First-principles data

Within HISS+SOC, monoclinic ordered Sr₀.₅Ca₀.₅UO₄ [P2/m, #10] (remark: doubtful) is found to have a mean electron mass of 4.54 electron masses. Within HSE06, a Rb substitutional on K in F₆K₂LiNi [Fm3̄m] (1 in 6) (remark: doubtful: the cells may differ in a second way, such as a distortion that only some of them made, so their differences needn't come from the stated change) is found to have a substitution energy of 0.4 eV. Within r2SCAN, the (010) surface of MgBi2O4 [C2/m] (6.7 Å film) is found to have an electron affinity of 2.9 eV. δ-Al₃Ni₂ was studied in LDA, where its density of states within about 0.4 eV of the Fermi level equals 0.288 states/eV per atom. monoclinic MgCd₂Sc₆In₃ [C2/m, #12] was studied in r2SCAN, where its elastic Debye temperature equals 298.4 K. A neutral V vacancy in VCo4Al5 [P4/mmm] (40-atom cell) was studied in r2SCAN, where its mean outward shift of the defect site's first shell of neighbours equals -0.037 Å and its largest shift of a host atom equals 0.057 Å. orthorhombic LuAlO₃ (001) [Pnma, #62] (10.2-Å-thick slab) was studied in PET-OMat-S (machine-learned potential), where its surface energy equals 1.6 J/m². tetragonal Hf₃Se (100) [I4̄, #82] (10.8-Å-thick slab) was studied in AM05 (remark: doubtful: it includes the strain energy of another functional's geometry), where its surface energy equals 2.0 J/m².